Simulation summary

Formula & Space group & Functional & Result \\
\hline
MnPbAg₂Br₈ & No. 10 & r2SCAN+U+rVV10 & average Bader charge of Ag 0.62 e; average Bader charge of Pb 1.21 e; average Bader charge of Mn 1.36 e; average Bader charge of Br -0.48 e \\
weberite GaNiNa₂F₇ & - & r2SCAN+U & average Bader charge of Na 0.92 e; average Bader charge of Ni 1.50 e; average Bader charge of Ga 2.20 e; average Bader charge of F -0.79 e \\
Hf3Pd2Cu & P4/mmm & DFT (r2SCAN) & average Bader charge of Hf 1.47 e; average Bader charge of Pd -1.58 e; average Bader charge of Cu -1.25 e \\
Ac2BiIrO8 & P-1 & DFT (r2SCAN) & average Bader charge of Bi 2.50 e; average Bader charge of Ac 2.35 e; average Bader charge of Ir 2.03 e; average Bader charge of O -1.15 e \\
C₁₇H₁₄Cu₂I₂NP & No. 2 & r2SCAN+rVV10 & average Bader charge of N -1.31 e; average Bader charge of H 0.06 e; average Bader charge of Cu 0.38 e; average Bader charge of C -0.07 e; average Bader charge of P 1.81 e; average Bader charge of I -0.45 e \\
Sn₃Au₇ & No. 12 & DFT (r2SCAN) & average Bader charge of Au -0.36 e; average Bader charge of Sn 0.84 e \\
Sn₃MgCa₄ & No. 140 & DFT (r2SCAN) & average Bader charge of Ca 1.33 e; average Bader charge of Mg 1.40 e; average Bader charge of Sn -2.24 e \\
In₄Ca & No. 12 & DFT (r2SCAN) & average Bader charge of Ca 1.38 e; average Bader charge of In -0.34 e \\